DFT results

FePt2Ge (Fm-3m) by GGA-PBEsol => average DOS within approximately ±0.2 eV of the Fermi level 0.955 states/eV per atom, ⟨vF⟩ 3.820 10⁵ m/s, spin polarization around the Fermi energy -45.10 %, max. atomic spin moment ms 2.880 Bohr magnetons